With DFT (PBE), we obtain for the (100) surface of Pb4SnSeTe4 in Imm2, No. 44 (9.1 Å thick film) a mean NN distance of 3.005 Å, a film thickness (nucleus to nucleus) of 7.204 Å and a shortest nearest-neighbor distance of 2.786 Å.